DFT results

m-HfO2, molybdenum at an interstitial site by DFT-HSE06 (remark: a lower state may be missing; a further charge may be stable; this method missed its lab check) -> lowest stable charge 0.00 e
zinc-blende SiC, gadolinium-on-carbon substitution by DFT-HSE06 (remark: a lower state may be missing; not checked against measurements) -> lowest stable charge 0.00 e
t-ZrO2, platinum-on-zirconium substitution by r²SCAN with HSE06 band edges (remark: a further charge may be stable) -> lowest stable charge -4 e
ScAl7N8 (space group Cm), interstitial Cl, an ordered alloy by r²SCAN with HSE06 band edges (remark: a lower state may be missing) -> lowest stable charge -1 e